ThCr2Si2-type LaNi2As2; r2SCAN; theoretical density 7.78 g/cm^3; cohesive energy of the solid 4.69 eV per atom; density of states at the Fermi level 0.50 per eV per atom
CuMn4SbTe3 (space group Cm); r2SCAN+rVV10; theoretical density 5.68 g/cm^3; decomposition energy ΔEd (compound minus competing phases) 123 meV/atom; cohesive energy of the solid 3.45 eV per atom
Sc6MnNi (space group Imm2); r2SCAN; theoretical density 3.83 g/cm^3; decomposition energy ΔEd (compound minus competing phases) 28 meV/atom; density of states at the Fermi level 0.84 per eV per atom
barium chloride (space group R-3m); r2SCAN+rVV10; theoretical density 2.79 g/cm^3; decomposition energy ΔEd (compound minus competing phases) 204 meV/atom; cohesive energy of the solid 4.44 eV per atom; vs experiment: BaCl2 (Pnma): density = 3.856 g/cm³ (297 K), cohesive energy = 305.5 kcal/mol